crystal, space group, system, functional, remark, result
amorphous MgSiO3, -, "one N2 molecule, at one cell's lowest site, centred 2.5 Å from the nearest atom of the undisturbed glass, closest contact N to Mg 2.44 Å", rev-vdW-DF2 on r²SCAN+rVV10 geometries, not checked against measurements; a learned potential made the glass; bonds of the glass change, "dissolution energy (referenced to the free gas, negative if favorable) 0.15 eV"
the gas-phase insertion SiH3N(CH3)2 + GeH2 → CH3N(CH3)SiH2GeH3, -, -, transition-state theory with Eckart tunneling on ωB97M-V//ωB97X-D3(BJ), "this method missed its lab check on rates; part of the path wasn't followed, so the barrier may be higher; overstated, as the saddle lies below the reactants; may be far slower at low pressure", log10 of the high-pressure-limit rate constant (cm³ molecule⁻¹ s⁻¹) at 100 °C -9.5; log10 of the high-pressure-limit rate constant (cm³ molecule⁻¹ s⁻¹) at 200 °C -9.6; log10 of the high-pressure-limit rate constant (cm³ molecule⁻¹ s⁻¹) at 300 °C -10.1; log10 of the high-pressure-limit rate constant (cm³ molecule⁻¹ s⁻¹) at 400 °C -10.6
bilayer of GaSe-type Ga2SSe (Se-Ga-Ga-S from the bottom) on HfS2 in AbC CbbC stacking, -, "stacking notation starts at the bottom, capitals mark anions, common in-plane lattice imposed on the layers", rev-vdW-DF2, not checked against measurements; sensitive to the choice of valence shells, energy relative to AbC AccA stacking 65.59 meV per unit cell; vertical separation between the closest atomic planes of neighboring layers 3.639 Å
wurtzite aluminum nitride, No. 186, "Zr–O defect pair (Zr_Al–O_N), charge 0, spin 1, about Cs symmetry, nucleus: Al with 4 N at 1.85 to 1.90 Å, 3.33 Å from the atom with the most spin", DD-PBE0 on HSE06 geometries, the ground state is unsure; the isotropic part lacks core polarization, ²⁷Al isotropic hyperfine coupling constant 5.02 MHz; axial part b of the aluminum-27 hyperfine interaction (A∥ = A_iso + 2b) 0.35 MHz
a shorted capacitor of polar (Pca21) Hf0.5Zr0.5O2 (111) between Pt(111) electrodes, -, "6 cation planes thick, ordered alloy, fcc Pt strained to fit the film, abrupt single-domain model, polarization counted from cubic fluorite, with La in place of all the outermost cations and 1/2 O removed for each outermost cation at its top interface, polarized toward the top interface, at the interface that the polarization points toward", r²SCAN+rVV10, not checked against measurements; an electrode reconstructed, interlayer spacing between the last cation layer of the film and the first electrode layer 2.96 Å; intralayer buckling of the electrode's 1st layer 0.38 Å; areal Bader charge density of the nearer half of the electrode -2.12 e/nm²; ⟨q_Bader⟩ of the film's outermost O atoms -1.17 e; largest outward offset of the film's O from its terminal cation layer 1.00 Å
α-cristobalite SiO2(101) with 4.9 single silanols per nm², -, "loss peak (mostly the O-H stretch of weakly hydrogen-bonded OH bonded to Si; the lower in wavenumber of 2 such) in the infrared difference spectrum (after less before, reacting groups only, field normal to the surface, 20 cm-1 line width) of the step O-H* + Ru(EtCp)(dmpd) → O-Ru(EtCp)* + Hdmpd (dmpd = 2,4-dimethylpentadienyl), 1.6 nm² cell", r²SCAN+rVV10, not checked against measurements; the product may have lower forms, IR intensity loss per cell (equivalent single line of the same peak height) 18 km/mol
vapor-phase ligand metathesis of Rh(CH₂CHCH₂)(CO)₂ with GeH₄ giving RhH(CO)₂ and GeH₃CH₂CHCH₂, -, -, PBE0-D3(BJ)//ωB97X-D3(BJ), not checked against measurements, enthalpy of reaction at 298 K 127.8 kJ mol⁻¹
excess oxygen atom in a-TaB₂, -, "in one cell, at the highest saddle of the easiest endless path, with nearby atoms B 1.40, Ta 1.99, Ta 2.03 Å away", r2SCAN, a learned potential made the glass, QTAIM charge on O -1.46 e; partial atomic volume Ω_O (rough estimate) 10.2 Å^3; largest shift in a host atom's position (one tantalum atom) 0.69 Å
reaction Ta(N(CH₃)₂)5(NH₃)* = Ta(N(CH₃)₂)4(NH₃)* + N(CH₃)₂* on the ε-TaN(101̄1) surface terminated by N, -, -, harmonic transition-state theory on r²SCAN+rVV10//rev-vdW-DF2, the same calculation in rev-vdW-DF2 missed its lab check on barriers, lg(k_fwd/s⁻¹) at 200 °C 12.4; lg(k_fwd/s⁻¹) at 300 °C 12.5; lg(k_fwd/s⁻¹) at 400 °C 12.5; log10 of the backward rate constant in site⁻¹ s⁻¹ at 300 °C and unit coverages -13.8
clean Ir(111) single-crystal surface, -, "ordered monolayer of the alcohol C10H5F17O (R-OH → RO* + ½ H2, R = 1H,1H,2H,2H-perfluorodecyl), coverage 3.14 molecules nm⁻², 2 per surface cell", r²SCAN+rVV10 on rev-vdW-DF2 geometries, not checked against measurements, bare-substrate work function 5.65 eV
polar orthorhombic (Pca21) HfO2 with Y on 9.38% of the cation sites and V on 9.38% of the cation sites, -, "stress-free, one quasi-random Hf26Y3V3O64 cell, uniform polarization reversal through the tetragonal structure", HSE06 on r²SCAN+rVV10 geometries, -, computed energy gap (at the transition state) 3.62 eV
4H-silicon carbide, No. 186, "Ca on the Si site, 4H, Si(k) site, q = -1, S = 1/2, approx. Cs symmetry", HSE06, -, sum of C atomic spin populations 0.91 electrons; sum of Ca atomic spin populations 0.07 electrons; sum of Si atomic spin populations 0.03 electrons